harmonic transition-state theory on rev-vdW-DF2 gives CH3CH2O* dissociation to CH3CHO* + H* at the (110) surface of tungsten (remark: this method missed its lab check on barriers) a base-10 logarithm of the forward reaction rate constant in s⁻¹ at 200 °C of 5.7, a base-10 logarithm of the forward reaction rate constant in s⁻¹ at 300 °C of 7.0, a base-10 logarithm of the forward reaction rate constant in s⁻¹ at 400 °C of 7.9 and a base-10 logarithm of the per-site reverse rate constant in s⁻¹ at 300 °C and unit coverages of 3.3.
rev-vdW-DF2 gives an adlayer of CH3 on Ru(10-15) (1.35 nm² cell) a work function at a coverage of 0.7 per nm² of 4.74 eV, a mean Bader charge per adsorbate at 0.7 per nm² of -0.28 e, a work function at a coverage of 3.0 per nm² of 4.22 eV, a mean Bader charge per adsorbate at 3.0 per nm² of -0.31 e, a work function at a coverage of 4.4 per nm² of 4.06 eV and a mean Bader charge per adsorbate at 4.4 per nm² of -0.31 e.
scalar-relativistic r2SCAN gives a free pair of neutral chlorine and zinc atoms (lowest electronic state found, positive if the Zn end is positive) a dipole moment with the atoms 1.1 Å apart of -0.39 D, a dipole moment with the atoms 1.2 Å apart of -0.34 D, a dipole moment with the atoms 1.3 Å apart of -0.25 D, a dipole moment with the atoms 1.4 Å apart of -0.11 D, a dipole moment with the atoms 1.5 Å apart of 0.09 D and a dipole moment with the atoms 1.6 Å apart of 0.35 D.
r2SCAN predicts that an O atom (bonded to 2 Ga and 1 Zn; 2.77 Å from the defect) at an O vacancy holding two H (charge +2; as one H on metal and a hydroxyl; the missing O was bonded to 2 Ga and 2 Zn; nearest metals Ga at 1.8 Å, Zn at 2.2 Å, Ga at 2.3 Å, Zn at 2.5 Å and Ga at 3.2 Å) in amorphous GaZnO_x (Ga/Zn = 5/1) (remark: such values missed their lab check; a learned potential made the glass) has a ¹⁷O NMR quadrupolar coupling parameter C_Q of 5.60 MHz and a quadrupolar asymmetry of 0.58.
PBE0-D3(BJ)/SMD//B3LYP-D4 predicts that the aqueous cleavage of the Si-Si bond of SiH(OH)-Si on an edge of a ten-atom cage cut from silicon and capped with H, as on a (100) face (a cluster model of silicon) by HF (3 further explicit waters, etchant at 1 mol/L, associative path) (remark: this method missed its lab check) has a Δ‡G at 25 °C (greatest increase from the reactants or any preceding local minimum) of 72.2 kJ mol⁻¹ and a per-bond log10 TST rate (rate in s⁻¹) for 1 M etchant at T = 25 °C of 0.1.
transition-state theory with Eckart tunneling on PBE0-D3(BJ)//ωB97X-D3(BJ) gives the gas-phase oxidative addition Mo(CH2CHCH2)Cp(CO) + H2 → MoH2(CH2CHCH2)Cp(CO) (remark: the same calculation in ωB97M-V missed its lab check on rates; in ωB97M-V at 300 °C it's limited by collisions, so only an upper bound; overstated, as the saddle lies below the reactants; may be far slower at low pressure) a log₁₀[k∞(100 °C)/(cm³ molec⁻¹ s⁻¹)] of -8.8, a log₁₀[k∞(200 °C)/(cm³ molec⁻¹ s⁻¹)] of -8.8, a log₁₀[k∞(300 °C)/(cm³ molec⁻¹ s⁻¹)] of -8.7 and a log₁₀[k∞(400 °C)/(cm³ molec⁻¹ s⁻¹)] of -8.7.
r2SCAN-D4//PBE0-D3(BJ) predicts that the gas-phase reaction Mo(NMe2)5 → MoH(NMe2)4 + MeN=CH2 (remark: not checked against measurements) has a molar enthalpy of reaction, Δ_rH_m, at 298 K of 136.0 kJ mol⁻¹.
r2SCAN gives Ta substituting for Cu at the (101)[010] symmetric tilt grain boundary in θ-CuAl2 (1.08 solute atoms per nm²) (remark: a lower structure of the clean boundary exists) a shortest tantalum-aluminum distance of 2.60 angstrom, a shortest tantalum-copper distance of 3.00 angstrom and a Δδn (normal expansion, relative to clean GB) of 0.16 angstrom.
r2SCAN predicts that MoSi2 in I4/mmm (C11b structure, in biaxial tension in (100), equal strains in the plane, free along its normal) (remark: past the first instability in r2SCAN) has an in-plane normal stress component parallel to [010] at the stress maximum (positive if tensile) of 32.0 GPa, a tension-positive in-plane direct stress at right angles to [010] at the highest stress reached of 31.7 GPa, a d_min(Mo–Si) at peak stress (neighbor pairs of the unstrained lattice) of 2.71 angstrom, a maximum Mo–Si bond length at peak stress (bonds as defined in the unstrained crystal) of 3.02 angstrom, a shortest interatomic distance d(Si–Si) at the highest stress for pairs that were neighbours before straining of 2.72 angstrom and a max. Si-Si interatomic distance at max. stress (zero-strain neighbor list) of 2.87 angstrom.
r2SCAN gives a random zinc-blende ZnSe0.75Te0.25 alloy a unit cell parameter a of 5.779 angstrom, an average Se-Zn nearest-neighbor distance of 2.469 angstrom and an average Te-Zn nearest-neighbor distance of 2.610 angstrom.
RPBE//rev-vdW-DF2 gives Al(CH3CH(CH3)O)I2* → AlI2* + CH3CH(CH3)O* on the Al-terminated γ-TiAl(110) surface (remark: this method puts whole depositions too far uphill) an energy change of the surface reaction, each species adsorbed on its own of 0.22 eV.
PBEsol gives O segregant at the Ta-terminated Ir(111)/WC-type TaN(0001) coincidence interface (one solute atom per 1.02 nm², matched at 16:13 surface cells, rotated by 13.9°, TaN strained by 2.7% and 2.7%) (remark: the same calculation in r2SCAN missed its lab check; an idealized interface, with no sites tried inside the TaN; the conductor would break within itself first) a change in Griffith work of interfacial separation per solute atom (Rice-Wang, negative if embrittling), solute on the iridium fracture surface of 0.49 eV.
BEEF-vdW on rescaled rev-vdW-DF2 geometries gives the RuAl(110) slab with one W atom substituted at the Al site 4.2 Å below its Al/Ru-terminated surface (remark: the same calculation in rev-vdW-DF2 missed its lab check on pure metals) a W_Al defect formation energy with chemical potentials from solid W and solid Al of 0.39 eV.
r2SCAN predicts that Ru replacing Al at the coincidence interface between RuAl(110) and Ti(0001) (one antisite atom per 1.26 nm², matched at 10:18 surface cells, rotated by 5.3°, Ti strained by -2.2% and -4.2%) (remark: this method missed its lab check; an idealized interface, with no sites tried inside the Ti; a lower structure may exist; a lower, rearranged form isn't counted; the conductor would break within itself first) has a Rice–Wang work-of-separation change per antisite atom with the antisite on the Ti fracture surface, negative if embrittling of 1.44 eV and a change in the work of separation per area (antisite atom on the Ti fracture surface) of 0.18 J/m².
G0W0@r2SCAN on r2SCAN+rVV10 geometries gives wurtzite ZnO ((0001) film at -3% biaxial strain) (remark: the same calculation in HSE06 missed its lab check; an electronic state is unsure) a calculated band-gap energy of 3.05 eV.
CCSD(T)//ωB97X-D3(BJ) predicts that GeO⁺ formation from gas-phase GeOI (e⁻ + GeOI → GeO⁺ + I + 2e⁻) (remark: not checked against measurements) has a thermochemical threshold at 0 K of 11.25 eV.